## Cd$_{6}$S$_{5}$Se (P1), Cl atom occupying a S lattice site (site 2 of 3), 1 in 15
r2SCAN results
remark: doubtful
substitution energy: 0.66 eV

## SrPt$_{6}$Ga$_{4}$ (P$\bar{6}$m2), Hg atom occupying a Ga lattice site (9-fold site), 1 in 12
PBEsol results
substitution energy: 2.54 eV

## In$_{2}$GaPAs$_{2}$ (P1), Ge atom occupying a P lattice site, 1 in 6
optB86b-vdW results
remark: doubtful: it includes the strain energy of another functional's geometry
substitution energy: 1.21 eV

## YNi3AuB (P-31m), C substituting for B, 1 in 6
SCAN+rVV10 results
remark: doubtful: it includes the strain energy of another functional's geometry
substitution energy: 1.13 eV

## chalcopyrite MgSiAs2 (I-42d), Lu substituting for Mg, 1 in 16
r²SCAN+D3(BJ) results
remark: doubtful: it includes the strain energy of another functional's geometry
substitution energy: 0.65 eV

## CaLa$_{2}$Se$_{4}$ (I$\bar{4}$2d), I atom occupying a Se lattice site, 1 in 16
rev-vdW-DF2 results
remark: doubtful: it includes the strain energy of another functional's geometry
substitution energy: 1.44 eV

## YScPt (P31m), Zr atom occupying an Y lattice site, 1 in 9
r2SCAN results
substitution energy: 0.51 eV

## Y$_{5}$SnSe$_{4}$ (I4/m), Te atom occupying a Se lattice site, 1 in 12
PBEsol results
substitution energy: 0.99 eV

## La2Ni2GeAs (P-6m2), In substituting for Ge, 1 in 4
PET-OMat-S (machine-learned potential) results
substitution energy: 1.30 eV

## TiNbGe (P4/nmm), Sc substituting for Ti, 1 in 8
r²SCAN+rVV10 results
remark: doubtful: it includes the strain energy of another functional's geometry
substitution energy: 0.71 eV

## Ba$_{2}$MgBi$_{2}$ (C2/c), In atom occupying a Mg lattice site, 1 in 6
PBEsol results
substitution energy: 0.80 eV

## CaMgPt$_{2}$Al$_{2}$ (P$\bar{3}$m1), Zn atom occupying an Al lattice site, 1 in 12
PET-OMAD-S (machine-learned potential) results
substitution energy: 0.53 eV

## G-phase MnAl$_{12}$, Cd atom occupying an Al lattice site, 1 in 24
r2SCAN results
substitution energy: 0.78 eV

## Sr$_{2}$Rh$_{4}$ZnGa$_{3}$ (C222), Tl atom occupying a Ga lattice site (4-fold site), 1 in 9
BEEF-vdW results
substitution energy: 1.21 eV

## Ga$_{2}$Te$_{5}$ (I4/m), Sn atom occupying a Te lattice site (4-fold site), 1 in 20
r2SCAN results
substitution energy: -0.18 eV

## rhombohedral Ni$_{3}$C, Si atom occupying a C lattice site, 1 in 8
SCAN+rVV10 results
remark: doubtful: it includes the strain energy of another functional's geometry
substitution energy: 0.49 eV